HSE06 gives Pb2C2O4Cl2 (C2/m, No. 12) a calculated E_gap of 4.14 eV.

r2SCAN predicts that Hg2PtSr5 (Fmmm, No. 69) has a ρ of 6.17 g/cm³ and an E_coh of 2.51 eV per atom.

PBE predicts that NiCuS4 (P2_1/c, No. 14) has a maximum local moment m_max of 0.64 μ_B, a J_s of 0.00 T, a Fermi-level spin polarization magnitude of 0.0 % and an energy of the lowest non-ferromagnetic order relative to the ferromagnetic state of -3 meV per magnetic atom.

PBE gives cerium(III) nitride (Fm-3m, No. 225) an enthalpy of formation of -1.46 eV per atom. Experiment gives it a formation enthalpy of -78.2 kcal/mol (298 K).

r2SCAN+rVV10, at 0 K, by one route predicts that Rb3(OH)3·2H2O (Pm, No. 6) has a spontaneous polarization of 29.5 μC cm⁻².

PBE predicts that barium iodate (C2/c, No. 15) has a volume of 19.8 A^3/atom.

PBE predicts that tetragonal dichromium boride has a compression modulus of 294 GPa.

r2SCAN gives beta-InSe (P63/mmc) a net spin moment of 0.00 μB/atom.